{"compound": "Si-terminated (021) surface of C49-TiSi2 containing one In-on-Ti point defect at a depth of 1.3 Å", "system": "a < c < b, off-site In after relaxation", "method": "r²SCAN+rVV10 on rescaled rev-vdW-DF2 geometries", "remark": "the same calculation in rev-vdW-DF2 missed its lab check on pure metals; the real surface would probably be partly covered by its own adatoms", "substitution energy (In taken from gaseous InH3 minus 3/2 H2, Ti returned to solid Ti) [eV]": 0.44}